Computed values

Compound; Symmetry; System; Method; Atomic volume [Å³ per atom]
SrMgAg5; I-4m2, tetragonal; +0.5% biaxial strain in the (001) plane; DFT-HSE06; 21.5